First-principles data

Compound  Symmetry  Case  Method  Remark  Result  experiment
Cs2ScAgF6(110)  Fm-3m, cubic  9.5 Å thick layer  r²SCAN+rVV10  -  ionization potential (IP) 6.2 eV  -
Mg14NiSn  Amm2, orthorhombic  neutral point defect V_Mg (site 1 of 7), 32-atom supercell  TM  -  DOS within ~0.4 eV of EF 0.411 states/eV per atom  -
rock-salt cadmium monoxide  -  point defect W_Cd, 1 out of 16  DFT (PBEsol)  -  substitutional energy 0.1 eV  -
Au2SnBi  -  (001)-oriented film, ~8 Å thick ({10-10} of the parent hexagonal lattice), outermost Bi replaced by Sb  DFT (PBEsol)  -  electron work function 4.8 eV  -
TiMo3  Cmmm, orthorhombic  -  WC+SOC  -  calculated band gap 0.0 eV  -
Ta5W4Ru  P4/mmm, tetragonal  -  DFT (r2SCAN)  -  volume per atom 17 Å^3/atom  -
IrCo8  I4/mmm, tetragonal  -  MACE-MPA-0 (machine-learned potential)  -  elastic stiffness c44 147.5 GPa; polycrystalline Poisson's ratio ν (Hill average) 0.271; polycrystalline longitudinal sound velocity 5.776 km s⁻¹; vt (polycrystal) 3.237 km s⁻¹; Debye temperature from elastic constants 476.1 K  -
Zr3In  I4/mmm, tetragonal  point defect Na_Zr (site 1 of 2), 1 out of 27  DFT (PBEsol)  -  DOS within ~0.4 eV of EF 0.931 states/eV per atom  -
Zr5TaZn4(110)  P4/mmm, tetragonal  4.7 Å thick layer  DFT (r2SCAN)  -  surface formation energy 1.8 J/m²  -
Zr4VIrGa2  I4/mmm  -  DFT (r2SCAN)  -  ΔHf -0.5 eV/atom  -
Mo2IrNiGe2(001)  P-4m2, tetragonal  6.3 Å thick layer  HSEsol  doubtful: it includes the strain energy of another functional's geometry  surface formation energy 1.6 J/m²  -
In5Sn  R32, rhombohedral  neutral point defect V_Sn, Sn-rich environment, 24 atoms per supercell  hybrid DFT (HSE06)  doubtful: it includes the strain energy of another functional's geometry  defect formation enthalpy ΔHf 0.0 eV  -
cadmium(II) telluride (CdTe)  Pmmn, orthorhombic  point defect In_Cd (site 2 of 2), 1 out of 12  DFT (r2SCAN)  -  calculated largest gap near EF 0.958 eV; calculated electronic gap between occupied and empty levels 0.000 eV  undoped CdTe (zincblende, F-43m): band gap 1.56 eV (300 K)
Sc3Hf4Zr4(001)  Immm, orthorhombic  17.4 Å thick layer  DFT (r2SCAN)  -  mean distance to the closest neighbouring atom 3.103 Å; film thickness (nucleus to nucleus) 15.80 Å; minimum interatomic distance 3.065 Å  -
Cu6InSi  Pmm2, orthorhombic  neutral point defect V_In, 32-atom supercell  GAM  -  DOS within ~0.4 eV of EF 0.305 states/eV per atom  -
NiAs-type baria  -  -  hybrid DFT (HSE06)  -  calculated largest gap near EF 3.802 eV; calculated electronic gap between occupied and empty levels 3.802 eV  BaO (rocksalt, Fm-3m): band gap 4.0 eV
ZrW2MoSe5S3  Pm, monoclinic  -  HSE06+D3(BJ)  doubtful: it includes the strain energy of another functional's geometry  ΔHf -0.9 eV/atom  -
Hf4ZrS8Te2  C2/m  sheet, 1 layer  HSE06+D3  -  mean distance to the closest neighbouring atom 2.570 Å; out-of-plane distance between the outermost atoms 4.039 Å; length of lattice vector a 3.704 Å; unit-cell parameter b 31.84 Å  -
Pt7PdGe3Si5  Pm  neutral Si vacancy (site 3 of 5), 32-atom cell  MS-PBEl  -  DOS within ~0.4 eV of EF 0.237 states/eV per atom  -
Sc4BiAs2  P21/m, monoclinic  point defect Pb_Bi, 1 out of 4  optB88-vdW  doubtful: it includes the strain energy of another functional's geometry  substitutional energy 0.6 eV  -
In4S3Se3  C2, monoclinic  point defect As_Se (site 2 of 2), 1 out of 9  hybrid DFT (HSE06)  doubtful: it includes the strain energy of another functional's geometry  substitutional energy 2.0 eV  -
SrCrF5  C2/c  -  PBEsol+DMFT  -  long-time d-shell moment in the paramagnet (maximum over sites) 2.931 μ_B; max. instantaneous d moment 3.012 μ_B  -
Ba2YO3F(100)  P4/nmm, tetragonal  4.3 Å thick layer  BLYP  -  surface formation energy 0.6 J/m²  -
Pd4Ag  R-3m, rhombohedral  neutral point defect V_Pd (next to 12 Pd), 35-atom supercell  DFT (r2SCAN)  -  DOS within ~0.4 eV of EF 1.290 states/eV per atom  -